An O atom (bonded to 2 In and 2 Zn; to 1 In and 2 Zn without the defect; 3.96 Å from the defect) at an O vacancy holding one H (charge +1; as H on metal; the missing O was bonded to 4 In; nearest metals In at 2.0 Å, In at 2.3 Å, In at 2.5 Å, In at 2.9 Å and Zn at 3.4 Å) in amorphous indium-zinc oxide (5:1 In:Zn) was studied in LAK on r2SCAN geometries (remark: such values missed their lab check; a learned potential made the glass), where its C_Q(¹⁷O) equals -1.24 MHz.
Within HSE06 on r2SCAN geometries, an O atom (bonded to 3 Ga at 1.86 to 1.91 Å) in amorphous In-Ga oxide (In:Ga = 1:5) (defect-free, quenched sample 6) (remark: such values missed their lab check; a learned potential made the glass) is found to have a C_Q(¹⁷O) of 7.38 MHz.